Simulation summary

formula	case	theory	remark	energy barrier for migration along [1̄11] of the pair formed by Mg on a Mo site and a Mo vacancy [eV]	energy barrier for migration along [11̄2] of the pair formed by Mg on a Mo site and a Mo vacancy [eV]	Em of the Mg interstitial/interstitialcy along [1̄11] [eV]	Em of the Mg interstitial/interstitialcy along [11̄2] [eV]
Mg diffusion along the coincidence interface of Mo(110) with Ti-terminated TiN(111)	matched at 14:13 surface cells, rotated by 0.8°, TiN strained by 0.2% and -2.7%	r²SCAN	this method missed its lab check; an idealized interface	1.66	1.66	0.71	0.71